compound, case, theory, computed minimum vertical band gap [eV]
GeSc2Se4, "2D sheet, +0.75% biaxial strain in its plane", hybrid DFT (HSE06), 1.125
Sb2SeTe2, "sheet, +1% biaxial strain in its plane", HSE06@PBE, 1.227